Calculated properties

1. K3Ir2O6 [R-3]: LDA calculated HOMO-LUMO energy gap ΔE_HL 0.041 eV
2. Rh2BiTe3 [P-3], P substituting for Te, 1 in 18: PBEsol calculated HOMO-LUMO energy gap ΔE_HL 0.000 eV
3. tetragonal copper cadmium germanium selenide, Ru_Cd, substitution level 1/4: HSE06 (remark: doubtful: a missing or small moment may come from starting with too little spin, or none) calculated HOMO-LUMO energy gap ΔE_HL 0.000 eV
4. Ba2CuBiO6 [I4/mmm], Zn_Cu, substitution level 1/4: MS-PBEl calculated HOMO-LUMO energy gap ΔE_HL 0.000 eV
5. beta-tellurium(I) iodide [C2/m], neutral Va_Te (5-fold site), periodic cell with 24 atoms: r2SCAN+D4+SOC (remark: doubtful: the k-points may have missed a band edge, or a crossing of bands) calculated HOMO-LUMO energy gap ΔE_HL 0.019 eV
6. In7GaP7Sb [Cm], neutral Va_In (site 5 of 7), periodic cell with 32 atoms: r²SCAN (remark: doubtful: the moment doesn't fit the electron count, so bands are partly filled on this k-mesh) calculated HOMO-LUMO energy gap ΔE_HL 0.000 eV
7. AsO2, P substituting for O (site 1 of 3) in a sheet, 1 in 16: HSE06 calculated HOMO-LUMO energy gap ΔE_HL 2.314 eV, total magnetization of the cell 1 Bohr magnetons, maximum site-projected spin moment 0.385 Bohr magnetons
8. Hg5Se3Te2 [Cm]: HSE06 calculated HOMO-LUMO energy gap ΔE_HL 0.000 eV
9. ordered Sn0.375Ge0.4375Si0.1875 [Pm]: SCAN calculated HOMO-LUMO energy gap ΔE_HL 0.000 eV
10. ordered Sn0.25Ge0.75Te [Pm], B_Ge (site 2 of 3), substitution level 1/12: r²SCAN calculated HOMO-LUMO energy gap ΔE_HL 0.078 eV
11. PdSe2 [Pa-3], Pb substituting for Pd, 25% Pb: HSE06 calculated HOMO-LUMO energy gap ΔE_HL 0.000 eV
12. CdHg2ZnTe4 [P-42m], In_Zn, substitution level 1/4: PBEsol calculated HOMO-LUMO energy gap ΔE_HL 0.000 eV
13. InGa5As4Sb2 [P3m1]: MS0 calculated HOMO-LUMO energy gap ΔE_HL 0.000 eV
14. ordered AlP0.4As0.6 [C2], Se_As (site 1 of 2), x_Se = 8.33%: HSE06 calculated HOMO-LUMO energy gap ΔE_HL 0.000 eV
15. pilsenite (Bi4Te3), Y_Bi (6-fold site), substitution level 1/16: HISS calculated HOMO-LUMO energy gap ΔE_HL 0.126 eV
16. Ba3Al2Sn3 [P2_1/m], K_Ba (9-fold site), substitution level 1/12: SG4 calculated HOMO-LUMO energy gap ΔE_HL 0.000 eV
17. ordered Ge0.25Si0.75 [P31m], P_Ge (site 2 of 2), x_P = 16.7%: WC calculated HOMO-LUMO energy gap ΔE_HL 0.000 eV, calculated widest gap in the density of states around E_F 0.252 eV
18. MoSTe [P-6m2]: rVV10 calculated HOMO-LUMO energy gap ΔE_HL 0.000 eV
19. Hg7Se2Te5 [Cm]: MS0 calculated HOMO-LUMO energy gap ΔE_HL 0.000 eV
20. InN [F-43m], Ni substituting for In, 6.25% Ni: PBEsol calculated HOMO-LUMO energy gap ΔE_HL 0.000 eV
21. In7NP6 [Cm]: r2SCAN+rVV10 calculated HOMO-LUMO energy gap ΔE_HL 0.094 eV
22. ordered Sn0.5Ge0.25Si0.25 [I-42d], neutral Va_Ge, periodic cell with 32 atoms: HSE06 calculated HOMO-LUMO energy gap ΔE_HL 0.000 eV
23. Mg3Nb6O11 [P-3m1], Gd substituting for Nb, 1 in 12: HSE06 calculated HOMO-LUMO energy gap ΔE_HL 0.000 eV
24. MgHg3Se2Te2 [Pmm2]: r²SCAN calculated HOMO-LUMO energy gap ΔE_HL 0.060 eV